Relaxed structures from a DFT study of these cases:
- tris(acetylacetonato)rhodium adsorbed on bare TiN(100)
- the reaction Rh(acac)3 → Rh(acac)2* + acac* (Rh(acac)3 = tris(acetylacetonato)rhodium) on bare TiN(100)

They can include metastable forms and reference structures, such as a clean host or a free molecule. Learned potentials proposed many of the starting structures, and made any amorphous part.

A slab (C15H21N80O6RhTi80), relaxed in r2SCAN+rVV10 with the first 80 atoms held:
203
Lattice="13.3585 0 0 0 13.3585 0 0 0 30" pbc="T T F"
N 0 0 6
N 6.679 0 6
Ti 4.676 0.668 6
Ti 11.355 0.668 6
N 2.672 1.336 6
N 9.351 1.336 6
Ti 0.668 2.004 6
Ti 7.347 2.004 6
N 5.343 2.672 6
N 12.023 2.672 6
Ti 3.34 3.34 6
Ti 10.019 3.34 6
N 1.336 4.008 6
N 8.015 4.008 6
Ti 6.011 4.676 6
Ti 12.691 4.676 6
N 4.008 5.343 6
N 10.687 5.343 6
Ti 2.004 6.011 6
Ti 8.683 6.011 6
N 0 6.679 6
N 6.679 6.679 6
Ti 4.676 7.347 6
Ti 11.355 7.347 6
N 2.672 8.015 6
N 9.351 8.015 6
Ti 0.668 8.683 6
Ti 7.347 8.683 6
N 5.343 9.351 6
N 12.023 9.351 6
Ti 3.34 10.019 6
Ti 10.019 10.019 6
N 1.336 10.687 6
N 8.015 10.687 6
Ti 6.011 11.355 6
Ti 12.691 11.355 6
N 4.008 12.023 6
N 10.687 12.023 6
Ti 2.004 12.691 6
Ti 8.683 12.691 6
Ti 0 0 8.112
Ti 6.679 0 8.112
N 4.676 0.668 8.112
N 11.355 0.668 8.112
Ti 2.672 1.336 8.112
Ti 9.351 1.336 8.112
N 0.668 2.004 8.112
N 7.347 2.004 8.112
Ti 5.343 2.672 8.112
Ti 12.023 2.672 8.112
N 3.34 3.34 8.112
N 10.019 3.34 8.112
Ti 1.336 4.008 8.112
Ti 8.015 4.008 8.112
N 6.011 4.676 8.112
N 12.691 4.676 8.112
Ti 4.008 5.343 8.112
Ti 10.687 5.343 8.112
N 2.004 6.011 8.112
N 8.683 6.011 8.112
Ti 0 6.679 8.112
Ti 6.679 6.679 8.112
N 4.676 7.347 8.112
N 11.355 7.347 8.112
Ti 2.672 8.015 8.112
Ti 9.351 8.015 8.112
N 0.668 8.683 8.112
N 7.347 8.683 8.112
Ti 5.343 9.351 8.112
Ti 12.023 9.351 8.112
N 3.34 10.019 8.112
N 10.019 10.019 8.112
Ti 1.336 10.687 8.112
Ti 8.015 10.687 8.112
N 6.011 11.355 8.112
N 12.691 11.355 8.112
Ti 4.008 12.023 8.112
Ti 10.687 12.023 8.112
N 2.004 12.691 8.112
N 8.683 12.691 8.112
N 6.68 -0.001 10.239
Ti 11.361 0.621 10.238
Ti 4.659 0.664 10.234
N 2.664 1.331 10.234
N 9.353 1.33 10.242
Ti 0.661 1.985 10.227
Ti 7.339 2.006 10.225
N 5.338 2.669 10.237
N 12.017 2.659 10.247
Ti 3.339 3.343 10.229
Ti 10.018 3.342 10.225
N 1.331 4.005 10.234
N 8.015 4.007 10.235
Ti 6.013 4.673 10.224
Ti 12.687 4.677 10.229
N 4.008 5.345 10.236
N 10.687 5.35 10.238
Ti 2.003 6.015 10.219
Ti 8.686 6.013 10.231
N 6.683 6.684 10.239
N 13.356 6.69 10.24
Ti 4.675 7.344 10.223
Ti 11.346 7.372 10.234
N 2.668 8.019 10.237
N 9.356 8.023 10.248
Ti 0.662 8.716 10.235
Ti 7.376 8.696 10.226
N 5.345 9.349 10.232
Ti 3.321 10.03 10.218
Ti 10.038 10.051 10.221
N 8.021 10.685 10.236
Ti 6.021 11.352 10.219
N 4.002 12.023 10.224
Ti 1.975 12.672 10.242
Ti 8.702 12.662 10.216
N 12.028 9.355 10.278
N 1.328 10.689 10.28
Ti 12.682 11.358 10.253
N 10.694 12.024 10.277
N 13.355 13.354 10.276
Ti 6.668 0.007 12.227
Ti 2.671 1.345 12.235
Ti 9.345 1.333 12.226
Ti 5.341 2.671 12.234
Ti 12.02 2.683 12.236
Ti 1.333 4.019 12.223
Ti 8.014 4.009 12.233
Ti 4.008 5.343 12.233
Ti 10.681 5.34 12.232
Ti 6.681 6.677 12.231
Ti 13.357 6.677 12.23
Ti 2.675 8.009 12.228
Ti 5.352 9.337 12.214
N 10.035 10.017 12.204
Ti 4.021 12.016 12.226
N 0.664 2.028 12.339
N 11.362 7.332 12.332
Ti 9.345 8.026 12.304
N 3.361 10.001 12.318
N 12.713 11.358 12.338
N 2.026 12.703 12.326
N 8.643 12.727 12.289
N 4.674 0.672 12.393
N 11.324 0.657 12.37
N 7.343 2.004 12.385
N 3.335 3.346 12.39
N 10.016 3.337 12.388
N 6.009 4.674 12.388
N 12.688 4.675 12.394
N 2.004 6.013 12.385
N 8.683 6.016 12.398
N 4.676 7.344 12.388
N 0.669 8.672 12.377
N 7.329 8.674 12.358
Ti 12.029 9.346 12.436
Ti 7.981 10.676 12.365
N 6.014 11.349 12.382
Ti -0.001 13.357 12.429
Ti 1.358 10.69 12.459
Ti 10.664 11.975 12.67
O 9.789 11.572 14.349
O 0.051 0.113 14.408
O 11.508 9.306 14.436
O 1.535 10.766 14.445
C 8.715 10.647 14.497
H 3.811 12.371 14.473
H 4.215 10.635 14.595
H 2.553 0.617 14.69
H 1.873 2.253 14.838
H 11.297 6.735 14.833
C 10.357 8.666 14.782
C 9.123 9.266 14.788
Rh 11.546 11.235 15.126
C 3.738 11.471 15.107
H 8.32 8.648 15.183
H 7.363 12.18 15.2
C 1.934 1.268 15.315
C 0.551 0.675 15.433
C 10.596 7.332 15.425
C 2.29 11.157 15.402
C 7.726 11.197 15.512
H 9.669 6.773 15.558
H 6.864 10.533 15.607
H 4.303 11.703 16.008
O 11.2 12.983 16.125
H 2.422 1.387 16.281
H 11.059 7.487 16.406
O 12.95 10.711 16.508
H 8.191 11.311 16.501
C 13.208 0.829 16.623
C 1.876 11.287 16.717
C 11.878 0.41 16.843
C 0.579 11.014 17.212
H 0.329 1.397 17.41
H 2.623 11.58 17.442
H 10.213 1.411 17.712
C 11.147 0.955 18.045
H 11.73 1.689 18.599
H 10.876 0.13 18.708
C 0.379 11.027 18.708
H 12.693 11.235 18.935
H 0.627 10.044 19.118
H 1.022 11.761 19.195

A slab (C15H21N80O6RhTi80), relaxed in r2SCAN+rVV10 with the first 80 atoms held:
203
Lattice="13.3585 0 0 0 13.3585 0 0 0 30" pbc="T T F"
N 0 0 6
N 6.679 0 6
Ti 4.676 0.668 6
Ti 11.355 0.668 6
N 2.672 1.336 6
N 9.351 1.336 6
Ti 0.668 2.004 6
Ti 7.347 2.004 6
N 5.343 2.672 6
N 12.023 2.672 6
Ti 3.34 3.34 6
Ti 10.019 3.34 6
N 1.336 4.008 6
N 8.015 4.008 6
Ti 6.011 4.676 6
Ti 12.691 4.676 6
N 4.008 5.343 6
N 10.687 5.343 6
Ti 2.004 6.011 6
Ti 8.683 6.011 6
N 0 6.679 6
N 6.679 6.679 6
Ti 4.676 7.347 6
Ti 11.355 7.347 6
N 2.672 8.015 6
N 9.351 8.015 6
Ti 0.668 8.683 6
Ti 7.347 8.683 6
N 5.343 9.351 6
N 12.023 9.351 6
Ti 3.34 10.019 6
Ti 10.019 10.019 6
N 1.336 10.687 6
N 8.015 10.687 6
Ti 6.011 11.355 6
Ti 12.691 11.355 6
N 4.008 12.023 6
N 10.687 12.023 6
Ti 2.004 12.691 6
Ti 8.683 12.691 6
Ti 0 0 8.112
Ti 6.679 0 8.112
N 4.676 0.668 8.112
N 11.355 0.668 8.112
Ti 2.672 1.336 8.112
Ti 9.351 1.336 8.112
N 0.668 2.004 8.112
N 7.347 2.004 8.112
Ti 5.343 2.672 8.112
Ti 12.023 2.672 8.112
N 3.34 3.34 8.112
N 10.019 3.34 8.112
Ti 1.336 4.008 8.112
Ti 8.015 4.008 8.112
N 6.011 4.676 8.112
N 12.691 4.676 8.112
Ti 4.008 5.343 8.112
Ti 10.687 5.343 8.112
N 2.004 6.011 8.112
N 8.683 6.011 8.112
Ti 0 6.679 8.112
Ti 6.679 6.679 8.112
N 4.676 7.347 8.112
N 11.355 7.347 8.112
Ti 2.672 8.015 8.112
Ti 9.351 8.015 8.112
N 0.668 8.683 8.112
N 7.347 8.683 8.112
Ti 5.343 9.351 8.112
Ti 12.023 9.351 8.112
N 3.34 10.019 8.112
N 10.019 10.019 8.112
Ti 1.336 10.687 8.112
Ti 8.015 10.687 8.112
N 6.011 11.355 8.112
N 12.691 11.355 8.112
Ti 4.008 12.023 8.112
Ti 10.687 12.023 8.112
N 2.004 12.691 8.112
N 8.683 12.691 8.112
N 0.006 -0.001 10.24
Ti 4.676 0.668 10.246
Ti 11.355 0.668 10.228
N 9.345 1.337 10.24
Ti 0.684 1.995 10.235
Ti 7.322 1.993 10.219
N 12.025 2.67 10.238
Ti 3.353 3.315 10.23
Ti 10.014 3.338 10.228
N 1.341 4.003 10.241
N 8.012 4.006 10.239
Ti 6.008 4.661 10.226
Ti 12.687 4.675 10.227
N 4.006 5.337 10.24
N 10.685 5.342 10.239
Ti 2.002 6.007 10.223
Ti 8.684 6.015 10.228
N 0 6.677 10.237
N 6.679 6.677 10.237
Ti 4.676 7.347 10.227
Ti 11.355 7.347 10.226
N 2.672 8.017 10.237
N 9.352 8.018 10.237
Ti 0.667 8.679 10.228
Ti 7.349 8.687 10.222
N 5.345 9.357 10.24
N 12.025 9.352 10.239
Ti 3.343 10.034 10.225
Ti 10.022 10.02 10.227
N 1.339 10.689 10.24
N 8.011 10.692 10.241
Ti 5.999 11.38 10.229
Ti 12.696 11.357 10.228
N 10.684 12.025 10.239
Ti 2.029 12.702 10.218
Ti 8.667 12.7 10.234
N 6.671 0 10.265
N 2.68 1.336 10.264
N 5.339 2.671 10.267
N 4.012 12.023 10.266
Ti 9.346 1.34 12.24
Ti 12.016 2.67 12.232
Ti 1.337 4.006 12.233
Ti 8.02 4.006 12.241
Ti 4.009 5.346 12.232
Ti 10.685 5.343 12.236
Ti -0.001 6.679 12.235
Ti 6.684 6.684 12.229
Ti 2.668 8.01 12.229
Ti 9.352 8.016 12.235
Ti 5.342 9.349 12.232
Ti 12.025 9.351 12.236
Ti 1.331 10.689 12.241
Ti 8.014 10.689 12.233
Ti 10.694 12.025 12.232
Ti 0.006 13.355 12.241
N 4.675 0.668 12.317
N 7.352 2.013 12.275
N 6.016 4.696 12.344
N 3.336 9.998 12.343
N 2 12.681 12.273
Ti 6.67 0.01 12.396
N 11.355 0.668 12.397
Ti 2.68 1.325 12.395
N 0.662 2.009 12.358
Ti 5.346 2.68 12.403
N 10.018 3.34 12.388
N 3.331 3.352 12.356
N 12.69 4.674 12.391
N 2.003 6.009 12.387
N 8.683 6.014 12.394
N 4.676 7.347 12.394
N 11.355 7.347 12.391
N 0.669 8.681 12.393
N 7.348 8.685 12.386
N 10.02 10.021 12.391
N 6.02 11.343 12.356
N 12.691 11.354 12.388
Ti 4.005 12.015 12.402
N 8.689 12.686 12.358
O 6.525 0.268 14.475
O 2.816 1.066 14.475
O 5.492 2.749 14.455
O 3.857 11.948 14.453
H 0.493 2.199 14.794
H 8.841 12.485 14.8
C 1.753 0.479 14.984
C 7.586 0.85 14.99
C 6.588 3.112 15.034
C 2.76 11.579 15.028
H 6.12 5.198 15.058
H 3.239 9.496 15.056
C 7.663 2.229 15.217
C 1.68 12.458 15.207
C 0.668 1.379 15.493
C 8.667 13.305 15.5
H 9.603 0.48 15.678
Rh 4.662 0.67 15.689
H 13.092 0.842 15.667
H 8.54 2.6 15.736
C 6.576 4.45 15.711
C 2.776 10.243 15.707
H 0.802 12.083 15.72
H 7.573 4.774 16.011
H 1.78 9.912 16.003
H 1.01 1.815 16.436
H 8.321 12.869 16.441
H 5.949 4.38 16.608
H 3.4 10.317 16.606
O 6.061 0.353 17.047
O 3.262 0.972 17.049
C 5.872 0.382 18.308
C 3.447 0.923 18.309
H 1.412 0.523 18.81
H 7.898 0.783 18.847
C 4.659 0.649 18.949
H 1.869 2.216 18.946
H 7.458 12.44 18.902
C 7.101 0.09 19.124
C 2.213 1.195 19.126
H 4.657 0.639 20.031
H 6.913 0.17 20.193
H 2.39 1.066 20.192

A slab (C15H21N80O6RhTi80), relaxed in r2SCAN+rVV10 with the first 80 atoms held:
203
Lattice="13.3585 0 0 0 13.3585 0 0 0 30" pbc="T T F"
N 0 0 6
N 6.679 0 6
Ti 4.676 0.668 6
Ti 11.355 0.668 6
N 2.672 1.336 6
N 9.351 1.336 6
Ti 0.668 2.004 6
Ti 7.347 2.004 6
N 5.343 2.672 6
N 12.023 2.672 6
Ti 3.34 3.34 6
Ti 10.019 3.34 6
N 1.336 4.008 6
N 8.015 4.008 6
Ti 6.011 4.676 6
Ti 12.691 4.676 6
N 4.008 5.343 6
N 10.687 5.343 6
Ti 2.004 6.011 6
Ti 8.683 6.011 6
N 0 6.679 6
N 6.679 6.679 6
Ti 4.676 7.347 6
Ti 11.355 7.347 6
N 2.672 8.015 6
N 9.351 8.015 6
Ti 0.668 8.683 6
Ti 7.347 8.683 6
N 5.343 9.351 6
N 12.023 9.351 6
Ti 3.34 10.019 6
Ti 10.019 10.019 6
N 1.336 10.687 6
N 8.015 10.687 6
Ti 6.011 11.355 6
Ti 12.691 11.355 6
N 4.008 12.023 6
N 10.687 12.023 6
Ti 2.004 12.691 6
Ti 8.683 12.691 6
Ti 0 0 8.112
Ti 6.679 0 8.112
N 4.676 0.668 8.112
N 11.355 0.668 8.112
Ti 2.672 1.336 8.112
Ti 9.351 1.336 8.112
N 0.668 2.004 8.112
N 7.347 2.004 8.112
Ti 5.343 2.672 8.112
Ti 12.023 2.672 8.112
N 3.34 3.34 8.112
N 10.019 3.34 8.112
Ti 1.336 4.008 8.112
Ti 8.015 4.008 8.112
N 6.011 4.676 8.112
N 12.691 4.676 8.112
Ti 4.008 5.343 8.112
Ti 10.687 5.343 8.112
N 2.004 6.011 8.112
N 8.683 6.011 8.112
Ti 0 6.679 8.112
Ti 6.679 6.679 8.112
N 4.676 7.347 8.112
N 11.355 7.347 8.112
Ti 2.672 8.015 8.112
Ti 9.351 8.015 8.112
N 0.668 8.683 8.112
N 7.347 8.683 8.112
Ti 5.343 9.351 8.112
Ti 12.023 9.351 8.112
N 3.34 10.019 8.112
N 10.019 10.019 8.112
Ti 1.336 10.687 8.112
Ti 8.015 10.687 8.112
N 6.011 11.355 8.112
N 12.691 11.355 8.112
Ti 4.008 12.023 8.112
Ti 10.687 12.023 8.112
N 2.004 12.691 8.112
N 8.683 12.691 8.112
N 0.007 -0.001 10.236
Ti 4.674 0.676 10.244
Ti 11.353 0.668 10.222
N 9.346 1.338 10.231
Ti 0.685 2 10.223
Ti 7.324 1.99 10.228
N 12.025 2.67 10.236
Ti 3.354 3.313 10.228
Ti 10.014 3.342 10.226
N 1.34 4.005 10.238
N 8.011 4.004 10.241
Ti 6.005 4.658 10.238
Ti 12.685 4.677 10.224
N 4.007 5.337 10.242
N 10.683 5.345 10.237
Ti 2.005 6.006 10.226
Ti 8.682 6.018 10.225
N 0.001 6.676 10.236
N 6.677 6.677 10.239
Ti 4.678 7.349 10.228
Ti 11.355 7.347 10.224
N 2.674 8.016 10.238
N 9.35 8.018 10.237
Ti 0.668 8.677 10.225
Ti 7.345 8.688 10.226
N 12.025 9.35 10.236
N 5.345 9.359 10.242
Ti 3.346 10.032 10.226
Ti 10.022 10.017 10.227
N 1.34 10.69 10.236
N 8.01 10.69 10.242
Ti 5.996 11.383 10.234
Ti 12.695 11.352 10.221
N 10.687 12.022 10.233
Ti 2.034 12.704 10.225
Ti 8.675 12.693 10.215
N 6.677 0.001 10.257
N 2.674 1.336 10.268
N 5.344 2.668 10.273
N 4.009 12.027 10.271
Ti 9.366 1.333 12.223
Ti 12.018 2.674 12.226
Ti 1.331 4.01 12.229
Ti 8.016 4.011 12.232
Ti 4.01 5.341 12.235
Ti 10.687 5.345 12.234
Ti -0.001 6.678 12.234
Ti 6.679 6.683 12.234
Ti 2.669 8.008 12.229
Ti 9.353 8.018 12.234
Ti 12.024 9.348 12.234
Ti 5.346 9.361 12.241
Ti 1.329 10.682 12.223
Ti 8.014 10.687 12.239
Ti 10.695 12.016 12.223
Ti 13.351 13.354 12.223
N 4.674 0.661 12.316
N 0.644 2.008 12.349
N 7.375 2.02 12.324
N 3.327 3.356 12.341
N 1.975 12.682 12.312
N 8.711 12.683 12.325
N 11.356 0.666 12.39
Ti 2.673 1.342 12.401
Ti 5.345 2.665 12.411
N 10.019 3.342 12.392
N 6.016 4.69 12.382
N 12.689 4.674 12.392
N 2.003 6.01 12.392
N 8.683 6.015 12.39
N 4.675 7.349 12.395
N 11.354 7.347 12.39
N 0.669 8.68 12.391
N 7.349 8.685 12.384
N 3.332 10.001 12.353
N 10.021 10.019 12.392
N 6.018 11.347 12.356
N 12.693 11.352 12.386
Ti 4.013 12.036 12.407
Ti 6.693 13.357 12.367
O 6.842 0.14 14.354
O 2.558 1.293 14.416
O 5.301 2.549 14.443
O 3.779 12.06 14.413
H 9.33 1.534 14.886
H 0.192 2.084 15.188
H 3.18 9.729 15.176
H 9.314 13.133 15.186
C 1.841 0.753 15.313
H 7.283 8.422 15.276
C 2.888 11.835 15.285
C 7.418 0.73 15.409
H 5.549 8.17 15.381
C 8.906 0.731 15.514
C 5.412 2.259 15.655
O 6.314 10.758 15.669
C 1.938 12.776 15.722
C 2.894 10.472 15.923
C 0.824 1.649 15.969
C 6.437 8.435 15.967
H 3.652 3.393 16.066
Rh 6.183 12.731 16.138
C 6.503 1.509 16.209
H 1.933 10.216 16.367
H 9.221 0.936 16.537
H 1.339 2.482 16.455
C 6.265 9.82 16.529
H 1.259 12.452 16.5
C 4.375 2.788 16.608
H 0.205 1.132 16.699
H 6.576 7.684 16.742
H 3.654 10.45 16.711
H 3.867 1.955 17.098
H 6.814 1.788 17.212
H 4.85 3.383 17.393
C 6.018 9.983 17.899
O 5.725 12.354 18.03
H 5.996 9.086 18.502
C 5.743 11.19 18.555
C 5.425 11.176 20.025
H 4.468 11.672 20.194
H 5.387 10.167 20.431
H 6.182 11.75 20.563

A slab (C15H21N80O6RhTi80), relaxed in r2SCAN+rVV10 with the first 80 atoms held:
203
Lattice="13.3585 0 0 0 13.3585 0 0 0 30" pbc="T T F"
N 0 0 6
N 6.679 0 6
Ti 4.676 0.668 6
Ti 11.355 0.668 6
N 2.672 1.336 6
N 9.351 1.336 6
Ti 0.668 2.004 6
Ti 7.347 2.004 6
N 5.343 2.672 6
N 12.023 2.672 6
Ti 3.34 3.34 6
Ti 10.019 3.34 6
N 1.336 4.008 6
N 8.015 4.008 6
Ti 6.011 4.676 6
Ti 12.691 4.676 6
N 4.008 5.343 6
N 10.687 5.343 6
Ti 2.004 6.011 6
Ti 8.683 6.011 6
N 0 6.679 6
N 6.679 6.679 6
Ti 4.676 7.347 6
Ti 11.355 7.347 6
N 2.672 8.015 6
N 9.351 8.015 6
Ti 0.668 8.683 6
Ti 7.347 8.683 6
N 5.343 9.351 6
N 12.023 9.351 6
Ti 3.34 10.019 6
Ti 10.019 10.019 6
N 1.336 10.687 6
N 8.015 10.687 6
Ti 6.011 11.355 6
Ti 12.691 11.355 6
N 4.008 12.023 6
N 10.687 12.023 6
Ti 2.004 12.691 6
Ti 8.683 12.691 6
Ti 0 0 8.112
Ti 6.679 0 8.112
N 4.676 0.668 8.112
N 11.355 0.668 8.112
Ti 2.672 1.336 8.112
Ti 9.351 1.336 8.112
N 0.668 2.004 8.112
N 7.347 2.004 8.112
Ti 5.343 2.672 8.112
Ti 12.023 2.672 8.112
N 3.34 3.34 8.112
N 10.019 3.34 8.112
Ti 1.336 4.008 8.112
Ti 8.015 4.008 8.112
N 6.011 4.676 8.112
N 12.691 4.676 8.112
Ti 4.008 5.343 8.112
Ti 10.687 5.343 8.112
N 2.004 6.011 8.112
N 8.683 6.011 8.112
Ti 0 6.679 8.112
Ti 6.679 6.679 8.112
N 4.676 7.347 8.112
N 11.355 7.347 8.112
Ti 2.672 8.015 8.112
Ti 9.351 8.015 8.112
N 0.668 8.683 8.112
N 7.347 8.683 8.112
Ti 5.343 9.351 8.112
Ti 12.023 9.351 8.112
N 3.34 10.019 8.112
N 10.019 10.019 8.112
Ti 1.336 10.687 8.112
Ti 8.015 10.687 8.112
N 6.011 11.355 8.112
N 12.691 11.355 8.112
Ti 4.008 12.023 8.112
Ti 10.687 12.023 8.112
N 2.004 12.691 8.112
N 8.683 12.691 8.112
N 6.674 0.002 10.234
Ti 4.654 0.648 10.235
Ti 11.36 0.667 10.214
N 9.351 1.332 10.242
Ti 0.678 1.987 10.208
Ti 7.347 2.004 10.233
N 5.34 2.666 10.247
N 12.025 2.671 10.237
Ti 3.336 3.328 10.236
Ti 10.014 3.331 10.231
N 1.335 4.005 10.241
N 8.012 4.007 10.24
Ti 6.009 4.68 10.226
Ti 12.688 4.674 10.232
N 4.006 5.341 10.24
N 10.687 5.344 10.238
Ti 2.007 6.016 10.227
Ti 8.684 6.008 10.23
N 0.003 6.682 10.235
N 6.681 6.681 10.238
Ti 4.677 7.346 10.224
Ti 11.363 7.361 10.222
N 2.667 8.026 10.248
N 9.353 8.014 10.24
Ti 0.65 8.702 10.239
Ti 7.346 8.685 10.227
N 5.338 9.353 10.242
Ti 10.046 10.009 10.231
N 8.019 10.686 10.238
Ti 12.705 11.349 10.217
Ti 5.995 11.361 10.219
N 10.689 12.021 10.238
Ti 2.006 12.687 10.22
Ti 8.681 12.693 10.232
N 0 13.356 10.239
N 2.67 1.333 10.259
N 12.027 9.353 10.264
Ti 3.33 10.045 10.251
N 1.336 10.689 10.269
N 4.006 12.023 10.268
Ti 6.684 0.003 12.228
Ti 9.361 1.335 12.247
Ti 5.335 2.672 12.244
Ti 12.031 2.672 12.241
Ti 1.337 4.003 12.233
Ti 8.011 4.005 12.238
Ti 4.006 5.347 12.236
Ti 10.682 5.332 12.229
Ti 0.002 6.672 12.228
Ti 6.68 6.679 12.236
Ti 2.672 8.027 12.243
Ti 9.353 8.013 12.236
Ti 5.348 9.35 12.236
Ti 8.026 10.681 12.225
Ti 10.695 12.017 12.236
Ti 13.334 0.018 12.34
N 4.691 0.691 12.331
N 11.35 0.669 12.342
N 0.654 2.022 12.285
N 11.35 7.33 12.349
N 0.689 8.672 12.345
N 6.031 11.347 12.341
N 12.67 11.365 12.287
N 2.007 12.681 12.255
Ti 2.658 1.315 12.358
N 7.345 2.003 12.397
N 3.334 3.339 12.399
N 10.017 3.338 12.394
N 6.01 4.676 12.393
N 12.691 4.674 12.396
N 2.004 6.013 12.393
N 8.683 6.009 12.394
N 4.677 7.346 12.39
N 7.348 8.682 12.392
Ti 12.016 9.354 12.402
N 3.34 10.009 12.404
N 10.009 10.019 12.387
Ti 1.308 10.717 12.365
Ti 4.006 12.007 12.413
N 8.685 12.687 12.392
O 2.217 0.991 14.426
O 12.294 9.315 14.383
O 4.143 12.307 14.388
O 1.092 11.333 14.537
H 6.865 13.16 14.783
Rh 0.352 13.356 14.777
H 13.134 6.648 14.864
O 12.869 1.795 15.044
H 11.794 4.051 14.998
H 8.997 12.139 15.03
C 13.046 8.759 15.24
O 12.034 12.372 15.168
C 4.752 13.088 15.191
C 2.957 1.452 15.408
C 11.651 1.957 15.42
H 2.328 3.476 15.391
H 6.32 11.662 15.531
C 6.173 12.743 15.537
C 10.932 12.925 15.493
C 10.707 0.947 15.62
H 10.201 3.548 15.63
H 11.636 7.187 15.611
C 12.716 7.338 15.615
C 1.263 10.676 15.638
C 4.186 0.898 15.738
C 11.277 3.389 15.697
H 10.158 10.944 15.662
C 9.799 11.969 15.755
H 9.715 1.254 15.932
C 0.764 9.392 15.879
C 2.432 2.657 16.116
H 3.103 11.448 16.374
H 4.768 1.413 16.493
H 1.425 2.461 16.494
H 6.482 13.165 16.495
H 13.14 7.047 16.576
H 11.608 3.656 16.706
H 1.172 8.88 16.742
C 2.069 11.348 16.709
H 9.38 12.129 16.751
H 3.08 2.979 16.93
H 1.697 12.367 16.859
H 2.03 10.807 17.652
